SiOCH, modeled as methylated amorphous SiO$_{2}$ with 2.8 Si-CH$_{3}$ and 1.4 OH per nm², reaction O-H* + HfCp2Me2 → O-Hf(C5H5)Me2* + CpH (HfCp2Me2 = bis(cyclopentadienyl)dimethylhafnium), A = 1.45 nm², P = 10 Pa by transition-state theory on ωB97M-V//r2SCAN+rVV10 (remark: r2SCAN+rVV10 missed its lab check on sticking probabilities; one patch of a glass that a learned potential made; the slab may have a lower form; with estimated vibrations) → lg(r$_{net}$ / s⁻¹) per site, competing pathways excluded, T = 150 °C -9.3, lg(r$_{net}$ / s⁻¹) per site, competing pathways excluded, T = 250 °C -8.1, lg(r$_{net}$ / s⁻¹) per site, competing pathways excluded, T = 350 °C -7.2, lg(r$_{net}$ / s⁻¹) per site, competing pathways excluded, T = 450 °C -6.6
amorphous-phase InGaZnO$_{4}$, Zn atom (bonded to 4 O at 1.92 to 2.02 Å), defect-free, melt-quenched sample 4 by HSE06 on r2SCAN geometries (remark: such values missed their lab check; a learned potential made the glass) → ⁶⁷Zn quadrupole coupling C_Q (eQV_zz/h) 18.9 MHz